DFT results

cubic Laves phase HfNi₂
functional: GGA-PBEsol
electron mean free path at 300 K: 2.758 nm

monoclinic GaInN₄ZnZr [Pm]
functional: HSE06 hybrid DFT
theoretical lowest direct band-gap energy E_dir: 1.607 eV
VRH shear modulus G: 58.76 GPa
Hill Young's modulus EH: 156.1 GPa
Poisson's ratio (Voigt–Reuss–Hill average): 0.329
longitudinal sound velocity vl (polycrystalline): 6.154 km s⁻¹
polycrystalline shear wave velocity: 3.110 km s⁻¹

monoclinic AgAlSeTe [Cc]
functional: GGA-PBEsol
Debye temperature from elastic constants: 206.4 K

Al3B2As5 [Imm2]
functional: LMBJ
theoretical electronic band gap: 1.31 eV

rhombohedral C₂NbV₂ [R3̄m]
functional: vdW-DF-cx
DOS within ~0.2 eV of EF: 0.515 states/eV per atom

Sr2Ru4GaGeAs2 [Amm2]
functional: DFT-LDA
volume per atom: 18.3 Å3/atom

rhombohedral BaLi₂Pd [R3̄m], on the lattice of BaPdAg2
functional: r2SCAN meta-GGA
ρ0λ within the basal plane: 22.32 10⁻¹⁶ Ω m²
ρλ figure of merit for c-axis transport: 31.44 10⁻¹⁶ Ω m²

orthorhombic AsP₂Sc₄Te [Cmmm]
functional: MS0
volume per atom: 21.0 Å3/atom

tetragonal ordered Ca₀.₂₅Sr₀.₇₅S [P4/mmm], +3% biaxial strain in the (100) plane
functional: vdW-DF-cx
theoretical lowest direct band-gap energy E_dir: 2.388 eV

ScZr2Al [P4/mmm]
functional: r2SCAN+rVV10
remark: doubtful: it includes the strain energy of another functional's geometry
E_form: -0.22 eV per atom

rhombohedral Ag₂Cl₆NaY [R3̄]
functional: HSE06 hybrid DFT
theoretical lowest direct band-gap energy E_dir: 4.772 eV

KTlI2 [R3m]
functional: r2SCAN meta-GGA
volume per atom: 44.7 Å3/atom

cubic AgAlTiZn [F4̄3m]
functional: r2SCAN+SOC
volume per atom: 15.7 Å3/atom

monoclinic AgCu₃O₂ [P2]
functional: MGGAC
hole conductivity effective mass (directional harmonic mean): 0.486 m_0

Na2Cu2HfTe4 [C2/m]
functional: GGA-PBEsol
DOS within ~0.2 eV of EF: 0.117 states/eV per atom
VRH shear modulus G: 13.16 GPa
Hill Young's modulus EH: 35.21 GPa
Poisson's ratio (Voigt–Reuss–Hill average): 0.338
longitudinal sound velocity vl (polycrystalline): 2.893 km s⁻¹
polycrystalline shear wave velocity: 1.432 km s⁻¹

orthorhombic La₂NiZn [Amm2]
functional: r2SCAN meta-GGA
volume per atom: 25.6 Å3/atom

monoclinic LiNaSe₃Zr [C2/m]
functional: r2SCAN meta-GGA
Na–neighbour distance averaged over the 6 closest atoms: 2.937 Å
Li–neighbour distance averaged over the 6 closest atoms: 2.843 Å

rhombohedral Al₂InN₄Sc [R3̄m], -2.4% biaxial strain in the (0001) plane
functional: DFT-LDA
theoretical lowest direct band-gap energy E_dir: 2.041 eV

rhombohedral FeMnO₃ [R3̄]
functional: GGA-PBEsol
DOS within ~0.2 eV of EF: 0.346 states/eV per atom
spin polarisation near the Fermi level: -97.83 %
VRH shear modulus G: 73.10 GPa
Hill Young's modulus EH: 193.5 GPa
stiffness matrix element C11: 297.9 GPa
stiffness matrix element C12: 109.2 GPa

cubic Cu₃In [Pm3̄m]
functional: HSEsol
volume per atom: 13.7 Å3/atom

Cd2BeSeTe2 [P3m1]
functional: EV93
CBM effective mass: 0.15 m_0

cubic AgCo₄Ta [F4̄3m], on the lattice of TaRhCo4
functional: GGA-PBEsol
magnetic moment per atom: 0.47 μB/atom

cubic CCdZr₃ [Pm3̄m]
functional: r2SCAN-L
E_form: -0.49 eV per atom

hexagonal Ag₃In₂Sr [P6/mmm]
functional: GGA-PBEsol
electrical resistivity at 300 K: 24.9 μΩ cm